{"formula": "tetragonal LiInO2 (lithium indate)", "sg": "I4_1/amd", "xc": "AFQMC on cohesion (against r2SCAN)", "correction by AFQMC to the cohesive energy [eV per atom]": 0.06}
{"formula": "NaSr2AlP3", "sg": "C2/m", "xc": "DFT-HSE06", "computed least direct gap [eV]": 0.98}
{"formula": "rhombohedral CaPbTe2", "sg": "R-3m", "xc": "AFQMC on cohesion (against r2SCAN+rVV10)", "correction by AFQMC to the cohesive energy [eV per atom]": -0.13}
{"formula": "tetragonal Ba3In2O5Cl2", "sg": "I4/mmm", "xc": "DFT-r2SCAN", "bulk modulus [GPa]": 73}